Q: What does DFT (PBEsol) give for HgSSb4Sc4 (R3m)?
A: The formation energy per atom is -0.39 eV per atom.

Task: estimate the DFT (r2SCAN) result for Mg2OS (I-42d).
Answer: formation energy per atom -2.17 eV per atom

Task: estimate the SevenNet-l3i5 (machine-learned potential) result for intermetallic WAg8 (I4/mmm).
Answer: formation energy per atom 0.38 eV per atom

Q: What does hybrid DFT (HSE06) give for intermetallic HfZrMn4 (F-43m) (remark: doubtful)?
A: The formation energy per atom is 0.11 eV per atom.